Simulation summary

formula & system & method & remark & ¹⁷O quadrupole coupling constant (C_Q) [MHz] \\
\hline
amorphous indium gallium oxide with an atomic In:Ga ratio of 3:1 & O atom (bonded to 4 In; 3.36 Å from the defect) at two interstitial H from a split H2 (charge 0; as one H on metal and a hydroxyl; the metals nearest to either H are In at 1.9 Å, In at 2.4 Å, Ga at 2.4 Å, In at 2.5 Å and In at 2.9 Å) & HSE06 on r2SCAN geometries & such values missed their lab check; a learned potential made the glass; the sign means little, as η is near 1 & -2.23 \\